Computed values

transition state of the gas-phase addition MoO2(acac)2 + N2H4 → MoO(NH2NH)(acac)2(OH), singlet path; acac: acetylacetonate | ωB97X-D3(BJ) | abs(ν_imag): 1398 cm^-1 | sum of Hirshfeld charges on the atoms of the first reactant: -0.04 e
a single Ti adatom on Al(111) under 3% of biaxial compression | DFT (PBEsol) (remark: not checked against measurements; functionals disagree on its spin) | hopping barrier along the easiest diffusion direction: 0.234 eV
SiHCl3* → SiCl3* + H* on Co/Si-terminated CoSi(100) with 4.3 preadsorbed PF3 per nm², 1.17 nm² cell | harmonic transition-state theory on RPBE//rev-vdW-DF2 (remark: an adsorbed state may be short-lived; may be too fast, as any rise to the separated fragments isn't counted; the reactant is unbound in this method, so this means little) | log10 k_f(200 °C) in s⁻¹: 0.2 | log10 k_f(300 °C) in s⁻¹: 2.3 | log10 k_f(400 °C) in s⁻¹: 3.7
Al(CH3)Cl2* → Al(CH3)Cl* + Cl* on Rh(100) | r2SCAN+rVV10//rev-vdW-DF2 (remark: the same calculation in rev-vdW-DF2 missed its lab check) | transition-state energy relative to the adsorbed reactant: 0.08 eV | apparent activation energy relative to the gas-phase reactant: -2.66 eV